First-principles data

cubic Ag2O in Pn-3m, (111) surface, 5.6 Å film | PBE | surface energy σ 0.49 J m-2
t-zirconia, (100) face, d_slab = 7.2 Å | vdW-DF-cx (remark: doubtful: it includes the strain energy of another functional's geometry) | surface energy σ 1.34 J m-2; vs measured: ZrO2 (tetragonal, P42/nmc): mean surface energy = 0.9 J/m² (nanostructure, surface enthalpy, nanocrystalline samples, area from XRD crystallite size, oxide melt solution calorimetry)
tantalum in Im-3m, (110) face, d_slab = 11.6 Å | PBE | surface energy σ 2.58 J m-2; vs measured: Ta (bcc, Im-3m): mean surface energy = 2.8 J/m²
Ta2Nb2CN3 in P3m1, (11-20) surface, 7.5 Å film | PET-OMat-S (machine-learned potential) | surface energy σ 2.70 J m-2
TiHf2CN2 in P-3m1 | MS2 | electronic density of states near the Fermi level (within about 0.2 eV) 0.334 states/eV per atom
Cu3AsS4 in Pmn21, Co substituting for Cu (site 1 of 2), 1 in 12 | PBE | total magnetic moment per cell 2.006 μ_B | maximum local spin moment 1.635 μ_B
ordered Ga0.2Al0.8As in R3m, (11-20) face, d_slab = 8.1 Å | PBE | E_vac − E_CBM 4.15 eV
α-ScHO2 in Pnma, (010) face, d_slab = 6.5 Å | PBE | surface energy σ 1.14 J m-2